Relaxed structures from a DFT study of interstitial O near the interface of amorphous HfO2 on amorphous InGa3Zn2O8

They can include metastable forms and reference structures, such as a clean host or a free molecule. Learned potentials proposed many of the starting structures, and made any amorphous part.

A periodic cell (Ga30Hf40In10O161Zn20, charge -2), relaxed in r2SCAN:
261
Lattice="11 0 0 0 11 0 0 0 25.96" pbc="T T T"
O 6.271 8.392 0.008
Ga 0.831 4.869 0.181
O 0.597 1.332 0.35
Ga 1.794 9.333 0.561
O 4.485 5.76 0.734
O 4.315 10.974 0.652
O 0.546 8.002 0.793
O 3.434 8.448 0.931
Zn 4.759 1.883 0.983
O 10.234 5.828 0.959
In 9.711 2.436 1.093
O 7.645 9.979 1.327
Zn 7.253 0.856 1.73
O 1.795 5.484 1.689
O 7.146 5.829 1.709
Zn 7.059 7.954 1.784
In 9.735 9.821 1.826
O 0.958 10.345 1.905
Ga 1.365 1.254 2.115
O 3.117 1.996 2.134
O 6.233 2.574 2.133
Zn 5.714 4.532 2.146
Ga 4.494 9.746 2.09
Ga 0.476 6.749 2.275
O 9.011 7.778 2.309
O 0.541 2.985 2.379
O 9.312 0.859 2.479
Ga 8.856 5.601 2.539
In 3.451 6.722 2.515
O 8.894 3.713 2.588
Zn 2.568 3.802 2.662
O 5.234 8.044 2.865
O 5.724 0.033 3.033
O 1.67 7.841 3.152
O 4.194 4.797 3.341
O 3.251 10.175 3.365
O 10.553 5.769 3.577
Zn 3.981 0.979 3.677
Zn 7.57 2.826 3.665
Ga 1.448 9.641 3.726
Ga 0.11 4.018 3.896
O 10.294 9.617 3.951
O 1.165 0.71 4.065
O 8.086 6.092 4.26
In 10.086 0.756 4.517
O 1.853 4.141 4.546
In 9.088 7.928 4.502
Ga 6.729 10.684 4.51
Ga 5.55 7.899 4.707
O 7.167 8.929 4.666
O 3.37 6.714 4.832
O 8.019 1.009 4.934
O 6.476 3.655 4.954
O 10.247 2.892 5.064
Ga 3.412 4.908 5.161
O 3.665 1.878 5.28
Ga 7.17 5.207 5.569
O 1.604 9.272 5.582
O 5.932 6.538 5.849
O 4.406 8.814 5.884
Ga 2.743 7.927 6.037
O 5.922 0.277 6.059
In 1.925 1.062 6.067
Zn 5.093 2.821 6.104
O 10.794 0.19 6.532
O 9.783 7.823 6.457
Ga 7.559 1.088 6.812
Ga 10.54 3.277 6.845
O 4.09 4.425 6.81
Zn 0.093 9.199 6.785
Ga 4.789 10.22 7.013
O 8.125 4.982 7.131
O 10.708 5.045 7.205
O 1.084 2.419 7.424
O 3.153 10.939 7.45
O 6.419 2.381 7.485
Zn 5.764 7.385 7.547
O 9.146 2.202 7.565
Ga 9.273 6.434 7.592
O 2.149 7.311 7.678
O 8.316 10.697 7.86
O 5.919 9.287 8.067
Ga 9.999 0.543 8.209
Zn 1.049 5.749 8.29
O 7.656 7.274 8.354
In 7.808 3.576 8.715
Ga 4.272 4.627 8.745
O 0.605 9.796 8.675
Ga 7.665 9.123 8.778
O 4.641 6.539 8.904
Zn 5.453 1.709 9.011
Ga 2.419 10.317 9.033
Zn 1.943 2.464 9.138
O 10.427 6.809 9.134
O 3.865 2.851 9.165
Ga 2.914 7.247 9.468
O 6.073 4.485 9.6
O 2.455 5.335 9.629
O 3.557 8.987 9.593
O 4.79 0.306 10.043
O 9.998 0.891 10.008
O 7.2 1.928 9.99
Ga 10.909 8.664 10.015
O 9.115 9.119 10.025
O 2.178 0.717 10.154
O 9.098 4.157 10.25
In 6.469 6.45 10.249
O 6.587 8.71 10.464
O 0.898 3.06 10.626
Ga 9.742 5.839 10.596
O 1.448 7.786 10.66
Ga 4.983 9.616 10.654
Ga 8.377 0.867 10.936
Zn 0.611 0.511 11.171
O 8.309 6.74 11.22
Ga 1.839 4.459 11.384
In 3.932 1.629 11.488
Zn 6.762 2.978 11.671
O 3.583 3.802 11.747
O 0.13 5.351 11.688
Ga 8.121 8.64 11.651
O 5.096 6.625 11.841
O 0.151 9.615 11.849
In 10.156 3.178 11.963
O 8.124 10.501 12.115
O 8.384 2.081 12.393
O 4.629 9.409 12.411
O 5.801 1.359 12.463
Ga 4.649 5.03 12.557
Ga 1.152 8.079 12.551
O 10.892 1.285 12.785
O 2.753 0.847 12.989
O 6.25 4.207 13.007
O 2.194 6.413 12.976
Zn 5.731 7.986 13.191
Zn 9.935 10.52 13.156
O 1.299 3.688 13.262
O 10.604 7.395 13.404
O 7.623 8.15 13.356
Zn 3.509 10.159 13.701
O 9.692 4.294 13.766
Hf 0.311 5.527 13.84
Hf 7.088 0.984 14.013
Hf 1.407 1.861 14.083
O 2.069 8.694 14.148
O 4.312 5.277 14.425
Zn 8.889 7.345 14.555
O 8.763 10.85 14.657
Hf 3.155 6.941 14.769
O 5.55 2.17 14.949
O 4.904 7.996 14.959
Hf 5.84 4.138 15.064
O 0.514 0.029 15.151
O 8.228 2.304 15.281
O 6.003 10.701 15.277
O 1.667 5.627 15.428
O 2.786 2.323 15.567
O 0.045 2.478 15.576
O 7.4 5.214 15.613
O 10.106 5.991 15.615
O 3.279 10.539 15.585
Hf 9.207 4.084 15.789
Hf 9.776 0.936 15.998
Hf 1.485 9.572 16.134
Hf 4.473 1.023 16.206
O 7.913 7.985 16.154
Hf 6.12 8.95 16.416
O 2.615 7.708 16.649
O 10.942 8.186 16.713
Hf 1.714 3.069 17.139
O 5.424 4.118 17.068
O 10.943 4.208 17.136
Hf 0.672 6.3 17.079
O 10.026 10.475 17.439
O 5.44 7.288 17.564
O 5.885 1.296 17.656
O 8.427 4.363 17.709
Hf 9.087 8.582 17.73
O 9.425 1.926 17.839
Hf 6.837 5.712 17.789
O 4.878 9.82 17.928
O 7.428 9.778 17.912
O 2.101 10.153 17.914
O 3.438 2.005 17.95
O 2.177 4.867 18.054
Hf 3.633 8.169 18.43
O 0.949 1.801 18.498
O 8.222 6.936 18.689
Hf 5.244 2.955 18.791
Hf 9.977 3.72 18.905
O 10.732 5.849 18.927
O 1.618 7.586 19.02
Hf 6.366 0.025 19.23
Hf 10.036 0.506 19.179
Hf 2.628 0.562 19.325
O 6.06 4.868 19.448
O 10.105 8.534 19.544
O 3.807 6.552 19.696
O 6.871 2.178 19.805
Hf 1.742 5.679 19.92
O 4.58 0.988 20.024
O 3.206 9.501 20.113
O 8.339 10.879 20.118
O 0.716 10.877 20.185
O 0.683 3.95 20.329
O 8.802 4.612 20.278
O 9.796 2.15 20.437
O 4.168 3.511 20.444
Hf 9.437 6.58 20.438
Hf 0.925 8.85 20.522
O 6.112 9.812 20.951
O 2.313 1.685 21.125
Hf 4.714 5.393 21.173
Hf 7.572 3.324 21.287
O 0.369 6.863 21.287
O 8.023 7.749 21.323
Hf 0.492 2.335 21.519
O 2.622 5.639 21.749
Hf 8.081 9.693 21.801
Hf 4.335 9.095 21.866
O 10.242 9.52 21.948
Hf 4.173 2.055 21.989
O 6.599 4.953 22.008
O 5.275 7.238 22.029
O 2.25 8.494 22.171
O 4.178 0.005 22.528
O 6.19 2.182 22.506
O 9.107 5.769 22.482
O 8.667 2.854 22.933
O 4.2 4.009 22.911
Hf 7.215 6.725 22.953
O 0.42 3.506 23.126
Hf 1.597 6.809 23.076
O 0.408 0.956 23.226
O 7.197 8.749 23.502
O 8.647 10.806 23.505
Hf 10.631 10.184 23.758
Hf 9.612 4.422 23.879
O 3.131 1.74 24.036
O 0.268 8.228 23.969
O 4.268 8.952 24.021
Hf 7.078 2.217 24.398
O 3.068 6.394 24.408
O 0.276 5.815 24.514
O 5.76 5.985 24.465
Hf 3.891 10.884 24.564
O 6.047 0.336 24.666
Hf 1.231 2.212 24.654
Hf 4.112 4.506 24.795
O 8.437 6.579 24.752
O 1.91 10.282 24.966
O 7.996 3.94 25.07
Hf 7.463 9.988 25.158
O 5.394 3.019 25.404
Hf 10.151 7.375 25.41
Hf 4.6 7.472 25.371
O 10.634 3.514 25.528
O 2.293 3.851 25.466
O 9.57 9.431 25.53
Zn 7.143 5.486 25.809
O 8.185 1.286 25.879

A periodic cell (Ga30Hf40In10O161Zn20, charge -2), relaxed in r2SCAN:
261
Lattice="11 0 0 0 11 0 0 0 25.96" pbc="T T T"
O 6.282 8.408 0.016
Ga 0.849 4.866 0.193
O 0.585 1.323 0.368
Ga 1.8 9.368 0.562
O 4.258 10.983 0.639
O 4.503 5.755 0.715
O 0.566 8.029 0.798
O 10.261 5.861 0.936
O 3.434 8.466 0.907
Zn 4.735 1.884 0.98
In 9.718 2.433 1.101
O 7.701 9.967 1.331
O 1.824 5.517 1.672
O 7.166 5.901 1.715
Zn 7.27 0.859 1.753
Zn 7.063 8.004 1.819
In 9.759 9.853 1.886
O 0.979 10.363 1.935
Zn 5.701 4.581 2.027
Ga 1.364 1.29 2.143
O 3.119 2.003 2.136
O 6.216 2.624 2.093
Ga 4.465 9.775 2.087
Ga 0.519 6.795 2.276
O 0.554 3.038 2.353
O 9.034 7.801 2.358
O 8.894 3.78 2.502
Ga 8.897 5.67 2.529
In 3.46 6.733 2.488
O 9.259 0.908 2.554
Zn 2.606 3.812 2.665
O 5.199 8.072 2.841
O 5.751 0.049 2.934
O 1.709 7.887 3.164
O 4.244 4.807 3.306
O 3.296 10.223 3.439
Zn 7.522 3 3.545
O 10.595 5.81 3.541
Zn 4.071 1.022 3.733
Ga 1.468 9.703 3.76
Ga 0.125 4.067 3.868
O 10.301 9.662 4.014
O 1.125 0.786 4.064
O 8.2 6.046 4.307
O 1.865 4.253 4.508
In 9.051 7.967 4.537
Ga 6.639 10.598 4.472
In 10.004 0.798 4.633
O 7.069 8.834 4.63
Ga 5.454 7.793 4.69
O 3.504 6.746 4.767
O 10.182 2.969 5.012
O 3.703 2.263 5.092
O 6.66 3.55 5.08
Ga 3.511 4.859 5.127
O 7.971 0.682 5.181
Ga 7.287 5.158 5.607
O 1.621 9.28 5.585
O 5.954 6.394 5.733
O 5.531 0.16 5.835
In 1.96 1.451 5.942
Ga 2.724 7.9 5.963
Zn 5.194 2.779 6.179
O 4.53 8.578 6.226
O 9.687 7.994 6.506
O 10.924 0.461 6.609
Zn 0.032 9.403 6.715
Ga 10.489 3.481 6.761
O 4.191 4.458 6.804
O 10.639 5.278 6.941
Ga 7.132 0.552 6.953
O 1.211 2.932 7.209
Ga 4.57 10.171 7.218
O 3.068 0.283 7.297
O 8.041 5.124 7.305
Zn 5.691 7.261 7.392
O 2.079 7.184 7.493
O 6.431 2.172 7.566
Ga 9.259 6.544 7.576
O 9.367 2.499 7.815
O 8.555 10.672 7.84
Zn 1.01 5.705 8.148
O 6.146 10.361 8.18
Ga 9.982 0.767 8.269
O 7.4 7.564 8.318
O 0.552 9.788 8.595
In 7.754 3.495 8.746
Ga 4.26 4.659 8.727
O 3.573 9.199 8.781
Ga 2.294 10.491 8.8
O 4.617 6.643 8.876
Ga 7.666 9.338 8.893
Zn 1.762 2.729 8.971
O 3.816 2.87 9.122
Zn 5.471 1.586 9.172
O 10.344 6.679 9.151
Ga 2.939 7.465 9.152
O 2.439 5.364 9.441
O 6.067 4.597 9.518
O 1.86 0.874 9.878
Ga 10.986 8.629 9.933
O 9.196 9.005 10.011
O 9.883 0.976 10.121
In 6.424 6.632 10.136
O 7.169 1.96 10.188
O 4.495 0.456 10.32
O 1.611 7.776 10.449
O 8.893 4.08 10.558
Ga 9.62 5.784 10.641
O 6.689 9.091 10.591
O 1.175 3.187 10.758
Zn 0.474 0.432 11.112
In 3.319 2.018 11.1
Ga 8.271 0.81 11.22
O 8.222 6.765 11.204
Ga 1.91 4.899 11.255
Ga 5.444 10.309 11.348
O 0.094 5.388 11.647
Zn 7.32 3.374 11.724
O 3.545 4.068 11.655
Ga 8.268 8.659 11.697
O 0.433 9.568 11.707
O 5.284 6.603 11.864
In 10.389 3.066 12.081
O 8.82 10.366 12.259
O 6.484 0.439 12.366
Ga 1.289 8.073 12.432
O 4.461 9.259 12.444
Ga 4.822 5 12.505
O 8.526 2.045 12.606
O 2.166 6.397 12.792
O 3.136 1.114 12.938
O 0.266 1.248 12.896
O 6.116 3.848 13.098
Zn 5.755 7.968 13.207
O 10.647 7.501 13.337
Zn 10.376 10.39 13.334
O 1.246 3.74 13.431
O 7.629 8.197 13.376
O 9.631 4.339 13.689
Zn 3.475 10.276 13.651
Hf 0.24 5.574 13.79
Hf 1.815 2.008 14.14
O 2.142 8.682 14.092
Hf 7.287 0.896 14.152
O 4.223 5.283 14.282
Zn 9.002 7.594 14.557
Hf 3.154 6.957 14.685
O 5.741 1.958 15.05
O 4.939 7.872 14.986
O 0.117 10.447 15.076
O 8.563 10.732 15.067
Hf 5.359 3.904 15.185
O 5.886 10.516 15.218
O 8.59 2.278 15.317
O 1.62 5.746 15.316
O 2.915 10.931 15.408
O 3.207 2.811 15.541
O 10.027 6.017 15.546
O 7.041 5.019 15.607
Hf 8.913 4.234 15.656
O 0.684 1.869 15.833
Hf 9.868 0.842 16.096
Hf 1.469 9.47 16.128
O 7.957 7.883 16.2
Hf 4.603 0.722 16.287
Hf 6.15 8.839 16.38
O 2.64 7.718 16.595
O 10.919 8.107 16.791
O 10.916 4.059 16.915
Hf 0.588 6.186 17.003
Hf 1.832 2.985 17.163
O 5.277 4.053 17.187
O 4.696 9.846 17.539
O 5.439 7.281 17.624
O 9.989 10.417 17.596
O 5.977 1.222 17.721
O 8.416 4.37 17.651
Hf 6.77 5.647 17.811
Hf 9.059 8.539 17.801
O 3.456 1.833 17.925
O 9.491 1.865 17.902
O 2.057 10.137 17.895
O 2.103 4.859 17.985
O 7.331 9.672 18.012
Hf 3.619 8.156 18.391
O 0.998 1.824 18.67
O 8.168 6.871 18.725
Hf 10.021 3.682 18.809
Hf 5.254 2.856 18.855
O 10.714 5.787 18.851
O 1.642 7.589 19.04
Hf 6.507 0.055 19.343
Hf 10.124 0.51 19.271
Hf 2.654 0.5 19.354
O 6.069 4.793 19.476
O 3.803 6.469 19.641
O 10.08 8.428 19.598
O 6.938 2.143 19.856
Hf 1.764 5.678 19.885
O 4.644 0.969 20.036
O 3.378 9.479 20.044
O 8.815 4.538 20.192
O 0.785 10.785 20.223
O 8.415 10.862 20.184
O 0.693 3.975 20.312
O 4.143 3.467 20.445
Hf 9.424 6.491 20.421
O 9.823 2.156 20.502
Hf 0.882 8.777 20.543
O 6.178 9.799 20.989
O 2.35 1.635 21.156
Hf 4.721 5.356 21.155
Hf 7.656 3.305 21.325
O 0.369 6.789 21.281
O 8.067 7.699 21.354
Hf 0.552 2.385 21.514
O 2.641 5.609 21.725
Hf 4.379 9.07 21.852
Hf 8.136 9.641 21.853
Hf 4.197 2.036 22.018
O 6.612 4.916 22.004
O 5.297 7.208 21.999
O 10.275 9.485 21.978
O 2.289 8.447 22.105
O 9.096 5.654 22.43
O 6.217 2.166 22.523
O 4.207 10.981 22.522
O 4.22 3.999 22.906
Hf 7.23 6.677 22.943
O 8.684 2.827 23.003
O 0.452 3.517 23.14
Hf 1.629 6.773 23.061
O 0.416 0.968 23.229
O 7.228 8.712 23.526
O 8.682 10.782 23.525
Hf 10.685 10.184 23.782
Hf 9.621 4.423 23.92
O 3.147 1.727 24.032
O 0.339 8.222 23.967
O 4.268 8.934 24.008
Hf 7.085 2.212 24.424
O 3.102 6.382 24.391
O 0.308 5.808 24.506
O 5.795 5.991 24.469
Hf 3.902 10.871 24.554
O 6.057 0.316 24.686
Hf 1.24 2.2 24.666
O 8.511 6.526 24.701
Hf 4.123 4.503 24.788
O 1.891 10.299 24.949
O 8.001 3.934 25.113
Hf 7.498 9.984 25.172
O 5.392 3.013 25.4
Hf 10.198 7.382 25.397
Hf 4.627 7.479 25.366
O 10.659 3.51 25.538
O 2.312 3.844 25.469
O 9.612 9.424 25.532
Zn 7.195 5.52 25.819
O 8.193 1.268 25.9

A periodic cell (Ga30Hf40In10O161Zn20, charge -1, net moment 1 μB), relaxed in r2SCAN:
261
Lattice="11 0 0 0 11 0 0 0 25.96" pbc="T T T"
O 6.276 8.39 0.011
Ga 0.862 4.842 0.189
O 0.632 1.334 0.376
Ga 1.81 9.357 0.547
O 4.515 5.741 0.73
O 4.275 10.982 0.658
O 0.508 8.074 0.827
O 10.272 5.833 0.946
O 3.441 8.45 0.908
Zn 4.772 1.881 0.984
In 9.739 2.432 1.091
O 7.697 9.958 1.32
Zn 7.288 0.85 1.709
O 1.833 5.515 1.667
O 7.18 5.86 1.709
Zn 7.081 7.969 1.786
In 9.791 9.804 1.819
O 1.049 10.37 1.932
Ga 1.408 1.295 2.128
O 6.228 2.606 2.135
Zn 5.725 4.558 2.078
Ga 4.504 9.767 2.085
O 3.164 2.023 2.173
Ga 0.509 6.775 2.263
O 9.031 7.776 2.333
O 0.599 3.04 2.374
O 9.354 0.85 2.463
O 8.887 3.716 2.539
Ga 8.895 5.601 2.527
In 3.473 6.759 2.46
Zn 2.639 3.838 2.689
O 5.241 8.074 2.844
O 5.772 0.049 2.972
O 1.71 7.854 3.154
O 4.254 4.884 3.359
O 3.35 10.159 3.471
Zn 7.567 2.841 3.63
O 10.593 5.794 3.551
Zn 4.058 1.002 3.708
Ga 1.507 9.665 3.724
Ga 0.18 4.071 3.888
O 10.322 9.631 3.97
O 1.187 0.756 4.06
O 8.184 6.035 4.289
In 10.101 0.781 4.505
O 1.913 4.291 4.544
In 9.08 7.936 4.492
Ga 6.755 10.639 4.453
Ga 5.472 7.86 4.696
O 7.12 8.874 4.67
O 3.502 6.893 4.834
O 8.028 0.97 4.908
O 10.238 2.948 4.998
O 6.606 3.538 5.093
Ga 3.495 5.039 5.151
O 3.681 1.987 5.253
Ga 7.237 5.16 5.559
O 1.644 9.335 5.583
O 5.915 6.412 5.702
O 5.873 0.24 5.95
In 1.926 1.211 6.032
Ga 2.783 8.026 6.081
Zn 5.072 2.876 6.183
O 4.599 8.68 6.306
O 9.75 7.904 6.454
O 10.841 0.326 6.554
Ga 7.468 1.087 6.749
Zn 0.052 9.307 6.706
Ga 10.444 3.384 6.769
O 4.105 4.525 6.82
O 10.598 5.151 7.142
Ga 4.79 10.35 7.119
O 1.068 2.662 7.285
O 7.994 5.13 7.262
O 3.099 0.028 7.395
Zn 5.664 7.218 7.393
O 9.094 2.31 7.546
O 6.333 2.294 7.576
Ga 9.174 6.563 7.587
O 2.085 7.379 7.642
O 8.357 10.726 7.71
Ga 9.929 0.638 8.205
Zn 0.976 5.833 8.201
O 7.412 7.579 8.215
O 0.522 9.777 8.618
O 5.873 10.326 8.574
In 7.707 3.565 8.714
Ga 4.229 4.666 8.765
Ga 7.528 9.369 8.805
O 4.582 6.654 8.874
Ga 2.289 10.375 8.93
Zn 1.764 2.689 8.999
O 3.777 2.878 9.115
O 10.286 6.784 9.146
Zn 5.491 1.522 9.169
Ga 2.887 7.388 9.384
O 6.035 4.626 9.546
O 2.409 5.43 9.524
O 3.53 9.157 9.527
O 1.898 0.822 9.938
O 9.054 9.13 9.941
O 9.867 0.985 10.016
Ga 10.845 8.654 9.957
O 7.165 2.033 10.143
In 6.391 6.641 10.148
O 8.909 4.115 10.444
O 1.405 7.731 10.548
O 6.546 8.862 10.525
O 4.65 0.632 10.582
Ga 9.63 5.812 10.624
Ga 4.936 9.851 10.701
O 1.19 3.175 10.773
Zn 0.431 0.446 11.104
Ga 8.246 0.88 11.128
In 3.293 2.045 11.159
O 8.223 6.782 11.17
Ga 1.89 4.879 11.363
Zn 7.321 3.444 11.645
Ga 8.142 8.675 11.634
O 3.569 4.08 11.66
O 0.033 5.327 11.678
O 0.255 9.589 11.742
O 5.19 6.669 11.845
In 10.359 3.114 12.068
O 8.738 10.404 12.173
O 6.683 0.208 12.317
O 4.375 9.264 12.339
O 8.497 2.099 12.534
Ga 4.805 5.063 12.505
Ga 1.197 8.084 12.46
O 2.13 6.374 12.805
O 0.164 1.278 12.861
O 3.034 1.089 12.974
O 6.223 4.034 13.036
Zn 5.707 8.099 13.159
O 7.593 8.225 13.331
O 1.3 3.768 13.392
O 10.596 7.469 13.352
Zn 10.271 10.428 13.392
Zn 3.501 10.278 13.612
O 9.7 4.274 13.776
Hf 0.246 5.584 13.842
Hf 1.709 2.013 14.116
O 2.11 8.658 14.073
Hf 7.301 0.873 14.159
O 4.271 5.299 14.321
Zn 8.931 7.549 14.524
Hf 3.173 6.98 14.691
O 5.723 2.061 14.863
O 8.716 10.726 14.896
O 4.919 7.983 14.957
O 0.257 10.557 15.049
Hf 5.599 4.04 15.111
O 8.534 2.248 15.345
O 1.645 5.741 15.345
O 5.966 10.631 15.309
O 3.15 2.631 15.543
O 3.103 10.762 15.459
O 7.206 5.11 15.61
O 10.05 6.025 15.587
O 0.603 1.956 15.823
Hf 9.038 4.19 15.75
Hf 9.895 0.847 16.103
Hf 1.515 9.476 16.124
Hf 4.552 0.982 16.177
O 7.941 7.93 16.156
Hf 6.142 8.886 16.425
O 2.689 7.718 16.6
O 10.964 8.122 16.76
O 10.921 4.079 16.955
Hf 0.64 6.215 17.047
O 5.354 4.013 17.106
Hf 1.824 2.989 17.174
O 5.449 7.229 17.569
O 10.033 10.408 17.554
O 5.936 1.241 17.652
O 8.416 4.319 17.7
Hf 6.805 5.65 17.821
Hf 9.103 8.521 17.755
O 9.499 1.85 17.903
O 3.46 1.861 17.92
O 7.423 9.694 17.945
O 4.857 9.777 17.866
O 2.091 10.142 17.886
O 2.131 4.846 18.005
Hf 3.649 8.117 18.423
O 1.011 1.84 18.653
O 8.202 6.869 18.693
Hf 5.257 2.861 18.833
Hf 10.031 3.662 18.856
O 10.722 5.767 18.868
O 1.636 7.542 18.999
Hf 6.39 10.965 19.238
Hf 2.636 0.501 19.34
Hf 10.048 0.457 19.276
O 6.056 4.791 19.457
O 10.108 8.433 19.564
O 3.816 6.476 19.672
O 6.9 2.115 19.821
Hf 1.764 5.648 19.909
O 4.606 0.948 20.016
O 3.238 9.445 20.093
O 8.337 10.829 20.143
O 8.828 4.538 20.234
O 0.746 10.797 20.205
O 0.69 3.948 20.335
O 4.144 3.457 20.437
Hf 9.442 6.503 20.429
O 9.804 2.126 20.488
Hf 0.933 8.779 20.517
O 6.117 9.744 20.936
O 2.342 1.615 21.163
Hf 4.729 5.335 21.174
Hf 7.634 3.261 21.292
O 0.388 6.793 21.265
O 8.04 7.685 21.324
Hf 0.537 2.33 21.514
O 2.643 5.594 21.74
Hf 8.083 9.629 21.813
Hf 4.349 9.046 21.863
O 10.242 9.471 21.941
Hf 4.197 2.014 22
O 6.63 4.898 21.992
O 5.281 7.183 22.02
O 2.267 8.438 22.147
O 6.218 2.143 22.509
O 9.125 5.7 22.462
O 4.212 10.963 22.523
O 4.231 3.978 22.904
Hf 7.229 6.668 22.942
O 8.693 2.809 22.964
O 0.463 3.487 23.13
Hf 1.619 6.758 23.069
O 0.405 0.942 23.229
O 7.186 8.705 23.497
O 8.649 10.767 23.493
Hf 10.644 10.159 23.74
Hf 9.642 4.387 23.882
O 3.162 1.716 24.026
O 0.314 8.205 23.963
O 4.266 8.922 24.014
Hf 7.098 2.201 24.404
O 3.093 6.36 24.402
O 0.305 5.791 24.514
O 5.787 5.963 24.465
Hf 3.914 10.862 24.555
O 6.06 0.311 24.692
Hf 1.258 2.176 24.655
O 8.472 6.573 24.728
Hf 4.133 4.479 24.787
O 1.913 10.292 24.947
O 8.015 3.934 25.069
Hf 7.484 9.956 25.15
O 5.414 3.003 25.404
Hf 10.184 7.357 25.393
Hf 4.626 7.454 25.353
O 10.666 3.494 25.526
O 2.321 3.821 25.471
O 9.589 9.414 25.503
Zn 7.19 5.491 25.81
O 8.207 1.278 25.883
